Calculated properties

PBEsol gives Ni2Pd4Te (P4/mmm) a shear modulus of 49 GPa and a modulus of elasticity of 133 GPa.